Calculated properties

SrGaSnH (P3m1, No. 156) by PET-OMAD-S (machine-learned potential) -> bulk modulus 42 GPa